DFT results

crystal; symmetry; theory; result
Ho2Ni12Ge7; P-6, hexagonal; DFT-r2SCAN; volume 13.4 Å³/atom
Al5As3S3; Cm; r²SCAN+rVV10; magnetic moment 0.00 μB/atom
CdP4; P21/c; DFT-r2SCAN; theoretical Kane energy of the transition across the least direct gap 0.66 eV
(20-1) Ba3Zn2Sb4 surface; C2/m, monoclinic; r²SCAN+rVV10; work function 2.32 eV